{"formula": "P42/mnm IrO2(100) on I4mm BaSrTi2O6(100) [perovskite (110)]", "xc": "r²SCAN+rVV10", "shortest distance across [Å]": 1.97, "interface dipole [eV]": 1.68}
{"formula": "Pm-3m LiTl(110) on Pnma LaScO3(001)", "xc": "r²SCAN+rVV10", "shortest distance across [Å]": 1.79, "interface dipole [eV]": 0.82}
{"formula": "P63/mmc Cr2AlC(0001)/F-43m NdPdBi(110)", "xc": "r²SCAN+rVV10", "shortest distance across [Å]": 2.62, "interface dipole [eV]": 1.24}
{"formula": "P4/mbm Nb3Si2(100)/F-43m HoAuSn(110)", "xc": "r²SCAN+rVV10", "shortest distance across [Å]": 2.65, "interface dipole [eV]": -0.59}